Calculated properties

With r2SCAN+rVV10, we obtain for the (01-18) surface of MgAs2Br2 (space group R-3m) a γ_surf of 0.49 J m-2.
Calculations on Ge1 Pt1 S1 (space group Pca2_1, No. 29) (carriers: electrons) with HSE06 with spin-orbit coupling where it matters, over all directions yield a CBM effective mass of 0.26 m0.
Calculations on Al2 O5 Sn1 (space group Cm, No. 8) with HSEsol yield an E_f of -2.60 eV/atom.
Calculations on Y5Bi2O6F9 (space group Pc) with r²SCAN yield a mean atomic volume of 13.7 A^3/atom.
With r²SCAN, we obtain for Hf7 O16 Ti1 (space group P-4m2, No. 115) an energy relative to the most stable decomposition products of 50 meV/atom.
Calculations on Bi2 Ga3 In1 Na4 Sb14(10-1) (space group Pm, No. 6) with r2SCAN+rVV10 (remark: may be polar) yield a γ_surf of 0.55 J m-2.
With r²SCAN, we obtain for Fe1 O2 (space group I4_1/amd, No. 141) a density ρ of 4.36 g cm⁻³, an energy relative to the most stable decomposition products of 168 meV/atom, a cohesive energy of 4.70 eV/atom and an electronic density of states at the Fermi level N(E_F) of 0.02 per eV per atom.
With DD-r2SCANH, we obtain for Li1 Nd1 O2 (space group P2_1/c, No. 14) (remark: 4f levels left out) a computed energy gap of 6.08 eV.